Formula  Symmetry  System  Functional  Remark  Result
3C-silicon carbide  F-43m  Mo<sub>Si</sub>  r2SCAN with HSE06 band edges  -  transition level above valence band (+2/+1) 0.89 eV; transition level below conduction band (+2/+1) 1.34 eV; transition level above valence band (+1/0) 1.45 eV; transition level below conduction band (+1/0) 0.78 eV
SrHfV<sub>2</sub>O<sub>8</sub> (strontium hafnium vanadium oxide)  C2/m  (001) surface, outermost layer half a plane of Sr, subsurface O, from the bulk band edges  HSE  -  ionization energy 6.46 eV
SrSc<sub>2</sub>(SeO<sub>3</sub>)<sub>4</sub>  P-1  Mn<sub>Sc</sub>, site 1e at 0.5 0.5 0  r2SCAN with HSE06 band edges  further charges may be stable  unpaired electrons (charge +1) 3; unpaired electrons (charge 0) 4; unpaired electrons (charge -1) 5
LaRh2Ge2  I4/mmm  dilute B solute on Ge's site  r²SCAN  with a chemical potential of -1.11 eV for the replaced atom  heat of solution from its element -0.18 eV
baddeleyite-type NbON  P21/c  N vacancy  r2SCAN with HSE06 band edges  further charges may be stable  emission width at 300 K (hole capture at charge +1) 0.40 eV
ordered ZnTe<sub>0.25</sub>Se<sub>0.75</sub>  P-43m  F<sub>Te</sub>  HSE  -  transition level above valence band (+1/-1) 1.80 eV; transition level below conduction band (+1/-1) 0.33 eV
(01-1)-oriented Zn<sub>3</sub>V<sub>4</sub>(PO<sub>4</sub>)<sub>6</sub> surface  P-1  outermost layer O, subsurface Zn, O, 2 O, P, VO<sub>2</sub>, PO, 2 O, V, PO<sub>2</sub>, ZnO and O, from the bulk band edges  r2SCAN+U  -  ionization energy 7.24 eV
TlTbS<sub>2</sub> (thallium terbium sulfide)  R-3m  (10-110) surface, outermost layer S, subsurface TlTb  r2SCAN+rVV10  -  surface energy 0.54 J/m2
Ag2CdSiTe2Se2  C2  Al on Si's site, in the growth that favours it most  r2SCAN+rVV10 with HSE06 band edges  -  formation energy with Fermi level at valence band top (charge 0) 0.84 eV; formation energy with Fermi level at valence band top (charge -1) 0.94 eV
CuGa2AsTe2  I-4m2  (001) surface, ending in half a plane of Cu over Te, from the bulk band edges  HSE  -  electron affinity 3.84 eV
InGaZnO4  P2/m  N on O's site next to a vacancy of In, an ordered alloy  HSE  N_O–v_In(+2) may not be converged  binding energy (positive if they attract) (Fermi level at mid-gap) 4.44 eV
defect chalcopyrite zinc aluminum telluride  -  Te<sub>Al</sub>, site 2b at 0 0 0.5  r2SCAN+rVV10 with HSE06 band edges  further charges may be stable  zero phonon line (hole capture at charge -1) 1.30 eV; relaxation energy (hole capture at charge -1) 0.23 eV; mean phonon energy (hole capture at charge -1) 21 meV; lower bound on the Huang Rhys factor (hole capture at charge -1) 10.9; classical barrier to nonradiative capture (hole capture at charge -1) 1.24 eV; emission peak if radiative (hole capture at charge -1) 1.07 eV